| formula | symmetry | theory | remark | E$_{pzc}$ from RPBE [V] | areal double-layer capacitance C$_{dl}$ from DFT-RPBE [μF/cm²] |
|---|---|---|---|---|---|
| KNi$_{10}$Ge$_5$ | P4/m | RPBE | on (001) | -2.56 | 13.8 |
| TiNb2Se6 | P-3m1 | RPBE | on (0001) | 0.79 | 11.8 |
| BiSnSe$_3$ | P2$_1$/m | RPBE | on (001) | 0.38 | 12.6 |
| CsPt$_2$Ge$_2$ | Fmmm | RPBE | on (001) | -2.50 | 11.1 |
| AgSc2Te4 | R-3m | RPBE | on (0001) | 0.89 | 13.0 |